[r2SCAN] Ba4Pt4In2SnPbGe8 (I4mm): E_f = -0.65 eV per atom
[r2SCAN] In4Ga4P7As (Cm): E_f = -0.41 eV per atom
[HSE06] Fe2PdCo6 (C2/m) (remark: doubtful: it includes the strain energy of another functional's geometry): E_f = -0.10 eV per atom
[MACE-MPA-0 (machine-learned potential)] BeSe2 (Pa-3): E_f = -0.20 eV per atom
[revTPSS] Au7In3 (P-3c1) (remark: doubtful: it includes the strain energy of another functional's geometry): E_f = -0.14 eV per atom
[PBEsol] La2AgF8 (C2/m): E_f = -3.23 eV per atom
[r²SCAN+D3(BJ)] HfZrSSe3 (Cm): E_f = -1.64 eV per atom
[r2SCAN] In3P2O8 (I-43d): E_f = -2.09 eV per atom